Simulation summary

| crystal | space group | case | method | remark | result |
|---|---|---|---|---|---|
| Ag₂La₂NiO₄ | P4/mmm, tetragonal | - | r2SCAN, for the best-conducting or the mean polarisation | above a zero of ε1 at 2.12 eV that is too damped to count | energy of the lowest-lying plasmon mode for the most conducting or the mean polarization 11.48 eV |
| Hf₃Ti | P6₃/mmc, hexagonal | wavelength: 633, thickness: 10 | r2SCAN, for the best-conducting or the mean polarisation | above a zero of ε1 at 0.55 eV that is too damped to count | energy of the lowest-lying plasmon mode for the most conducting or the mean polarization 16.56 eV |
| Ba₅CaP₃ | P31m, trigonal | - | r2SCAN, for the best-conducting or the mean polarisation | - | energy of the lowest-lying plasmon mode for the most conducting or the mean polarization 0.98 eV |
| In₂Se₃Sn | P-3m1, trigonal | - | r2SCAN+rVV10, for the best-conducting or the mean polarisation | - | energy of the lowest-lying plasmon mode for the most conducting or the mean polarization 1.58 eV |
| Ag₂Al₃Ca | P6/mmm, hexagonal | - | r2SCAN, for the best-conducting or the mean polarisation | above a zero of ε1 at 1.09 eV that is too damped to count | energy of the lowest-lying plasmon mode for the most conducting or the mean polarization 12.20 eV |
| CrMgN₈Sc₃Zr₃ | Pmmm, orthorhombic | - | r2SCAN, for the best-conducting or the mean polarisation | - | energy of the lowest-lying plasmon mode for the most conducting or the mean polarization 1.62 eV |
| Bi₂FO₄ | C2/c, monoclinic | - | r2SCAN+rVV10, for the best-conducting or the mean polarisation | - | energy of the lowest-lying plasmon mode for the most conducting or the mean polarization 1.40 eV |
| Hf7C5Cl4 | P-3m1 | - | r2SCAN, for the best-conducting or the mean polarisation | above a zero of ε1 at 1.97 eV that is too damped to count | energy of the lowest-lying plasmon mode for the most conducting or the mean polarization 21.60 eV |
| GaIn₆ | Pbcm, orthorhombic | - | r2SCAN, for the best-conducting or the mean polarisation | - | energy of the lowest-lying plasmon mode for the most conducting or the mean polarization 11.29 eV |
| F₅Hg₂Te | Cm, monoclinic | wavelength: 633, thickness: 10 | r2SCAN, for the best-conducting or the mean polarisation | - | energy of the lowest-lying plasmon mode for the most conducting or the mean polarization 1.80 eV |
| Sc5CN4 | I4/m | wavelength: 633, thickness: 10 | r2SCAN, for the best-conducting or the mean polarisation | above a zero of ε1 at 1.20 eV that is too damped to count | energy of the lowest-lying plasmon mode for the most conducting or the mean polarization 12.77 eV |
| Ga₁₂Li₄MgZn₁₂ | I-43m, cubic | - | r2SCAN, for the best-conducting or the mean polarisation | - | energy of the lowest-lying plasmon mode for the most conducting or the mean polarization 13.23 eV |
| Cd₂SbTi | P4/nmm, tetragonal | - | r2SCAN, for the best-conducting or the mean polarisation | above a zero of ε1 at 1.35 eV that is too damped to count | energy of the lowest-lying plasmon mode for the most conducting or the mean polarization 12.95 eV |
| BiGa | Pbcm, orthorhombic | - | r2SCAN+rVV10, for the best-conducting or the mean polarisation | - | energy of the lowest-lying plasmon mode for the most conducting or the mean polarization 13.73 eV |
| BiCa₂MnSe₄ | P4/mmm, tetragonal | wavelength: 633, thickness: 10 | r2SCAN+rVV10, for the best-conducting or the mean polarisation | - | energy of the lowest-lying plasmon mode for the most conducting or the mean polarization 1.81 eV |
| Hg₂Mg₃Sr | P6/mmm, hexagonal | - | r2SCAN, for the best-conducting or the mean polarisation | - | energy of the lowest-lying plasmon mode for the most conducting or the mean polarization 9.47 eV |
| AlCu₃S₄ | I-42m, tetragonal | - | r2SCAN, for the best-conducting or the mean polarisation | - | energy of the lowest-lying plasmon mode for the most conducting or the mean polarization 1.93 eV |
| CaY4BiSe4 | I4/m | - | r2SCAN+rVV10, for the best-conducting or the mean polarisation | - | energy of the lowest-lying plasmon mode for the most conducting or the mean polarization 1.88 eV |
| Bi₂CaLi₂ | P-3m1, trigonal | - | r2SCAN, for the best-conducting or the mean polarisation | above a zero of ε1 at 3.25 eV that is too damped to count | energy of the lowest-lying plasmon mode for the most conducting or the mean polarization 9.91 eV |
| Hg9Sc2Ge4F24 | P-1 | wavelength: 633, thickness: 10 | r2SCAN+D4, for the best-conducting or the mean polarisation | - | energy of the lowest-lying plasmon mode for the most conducting or the mean polarization 4.32 eV |
| Hf₈Li₃MgN₁₆Zr₄ | C2/m, monoclinic | - | r2SCAN, for the best-conducting or the mean polarisation | - | energy of the lowest-lying plasmon mode for the most conducting or the mean polarization 1.94 eV |
| Al₂CN₂W | P3m1, trigonal | - | r2SCAN, for the best-conducting or the mean polarisation | - | energy of the lowest-lying plasmon mode for the most conducting or the mean polarization 2.01 eV |
| In₃Se₄ | R-3m, rhombohedral | wavelength: 633, thickness: 10 | r2SCAN, for the best-conducting or the mean polarisation | above a zero of ε1 at 1.21 eV that is too damped to count | energy of the lowest-lying plasmon mode for the most conducting or the mean polarization 15.42 eV |
| L12 Cu₃Zn | - | - | r2SCAN, for the best-conducting or the mean polarisation | - | energy of the lowest-lying plasmon mode for the most conducting or the mean polarization 10.53 eV |
| Na₂Nd₂Se₃TbTe₂ | R3m, rhombohedral | wavelength: 633, thickness: 10 | r2SCAN, for the best-conducting or the mean polarisation | - | energy of the lowest-lying plasmon mode for the most conducting or the mean polarization 1.06 eV; photon energy at which the interband ε2 reaches 1 for the best-conducting or the mean polarization 0.92 eV |
| GeNbSe | P4/nmm, tetragonal | - | r2SCAN, for the best-conducting or the mean polarisation | above a zero of ε1 at 1.08 eV that is too damped to count | energy of the lowest-lying plasmon mode for the most conducting or the mean polarization 19.60 eV |
| AsTe₂Th | Cmcm, orthorhombic | - | r2SCAN+rVV10, for the best-conducting or the mean polarisation | above a zero of ε1 at 2.74 eV that is too damped to count | energy of the lowest-lying plasmon mode for the most conducting or the mean polarization 16.52 eV |
| CoFeSi₄ | R-3m, rhombohedral | - | r2SCAN, for the best-conducting or the mean polarisation | above a zero of ε1 at 2.26 eV that is too damped to count | energy of the lowest-lying plasmon mode for the most conducting or the mean polarization 20.92 eV |
| CaLaNa₆Te₂ | P4/nmm, tetragonal | - | r2SCAN, for the best-conducting or the mean polarisation | - | energy of the lowest-lying plasmon mode for the most conducting or the mean polarization 2.82 eV |
| Bi₂Li₄O | Cmmm, orthorhombic | wavelength: 633, thickness: 10 | r2SCAN, for the best-conducting or the mean polarisation | above a zero of ε1 at 4.00 eV that is too damped to count | energy of the lowest-lying plasmon mode for the most conducting or the mean polarization 10.61 eV |
| Li8Cu16GaSi7 | Fm-3m | - | r2SCAN, for the best-conducting or the mean polarisation | - | energy of the lowest-lying plasmon mode for the most conducting or the mean polarization 2.19 eV |
| Y2H3F | Pn-3m | - | r2SCAN, for the best-conducting or the mean polarisation | - | energy of the lowest-lying plasmon mode for the most conducting or the mean polarization 1.32 eV |